First-principles data

Calculations on Ti3CuO (Cmcm) with DFT (r2SCAN) yield a D(EF) of 0.74 per eV per atom.

With DFT (r2SCAN), we obtain for Ti3Mn3GeSi2 (P-62m, No. 189) a D(EF) of 0.41 per eV per atom.

With DFT (r2SCAN), we obtain for Sr3Ir3Zn (Cmcm, No. 63) a D(EF) of 0.54 per eV per atom.

Calculations on ordered Ta0.5Nb0.5NiB (Amm2, No. 38) with DFT (r2SCAN) yield a D(EF) of 0.37 per eV per atom.

With DFT (r2SCAN), we obtain for Nb2VMo3 (P4/mmm, No. 123) a D(EF) of 0.61 per eV per atom.

With DFT (r2SCAN), we obtain for Sc2Zr (C2/c, No. 15) a D(EF) of 1.10 per eV per atom.

Calculations on LaFe9Si4 (I4/mcm) with DFT (r2SCAN) yield a D(EF) of 0.67 per eV per atom.

Calculations on ZrRh4In3 (I4/mmm, No. 139) with DFT (r2SCAN) yield a D(EF) of 0.41 per eV per atom.

Calculations on Ti5CN4 (R-3m) with DFT (r2SCAN) yield a D(EF) of 0.39 per eV per atom.

With DFT (r2SCAN), we obtain for Ti3NbN (Pm-3m, No. 221) a D(EF) of 0.55 per eV per atom.

Calculations on CuFeCrS4 (P4122, No. 91) with DFT (r2SCAN) yield a D(EF) of 0.11 per eV per atom.

Calculations on Sc5Ru6Sb (Immm) with DFT (r2SCAN) yield a D(EF) of 0.47 per eV per atom.

With DFT (r2SCAN), we obtain for Gd2ThP3 (Immm, No. 71) a D(EF) of 0.28 per eV per atom.

Calculations on Sr4AgN (P21/c) with DFT (r2SCAN) yield a D(EF) of 0.51 per eV per atom.

With DFT (r2SCAN), we obtain for La3MgAg2 (P4/mmm) a D(EF) of 0.81 per eV per atom.

With DFT (r2SCAN), we obtain for La2PdPt4Si3 (P-4m2, No. 115) a D(EF) of 0.56 per eV per atom.

Calculations on rutile-type IrO2 with DFT (r2SCAN) yield a D(EF) of 0.47 per eV per atom.

With DFT (r2SCAN), we obtain for DyS2 (P4/nmm, No. 129) a D(EF) of 0.13 per eV per atom.

With DFT (r2SCAN), we obtain for MnFeB (Pnma) a D(EF) of 0.37 per eV per atom.

With DFT (r2SCAN), we obtain for Ti4Pd3Zn2 (P-3m1, No. 164) a D(EF) of 0.50 per eV per atom.

Calculations on YNiIrGe2 (P4/nmm, No. 129) with DFT (r2SCAN) yield a D(EF) of 0.34 per eV per atom.

Calculations on TiTaB4 (P6/mmm) with DFT (r2SCAN) yield a D(EF) of 0.22 per eV per atom.

Calculations on Ti6FeCo5 (Cmmm) with DFT (r2SCAN) yield a D(EF) of 0.55 per eV per atom.

With DFT (r2SCAN), we obtain for Ti2VAuC (P4/mmm, No. 123) a D(EF) of 0.47 per eV per atom.